{"compound": "cubic SnTaBa2O6", "space_group": "Fm-3m", "method": "PBE", "remark": "doubtful: the cell and its end members may not have kept one structure", "alloy formation enthalpy from the Pm-3m parent compounds BaSnO3 and BaTaO3 [meV atom⁻¹]": -45.53}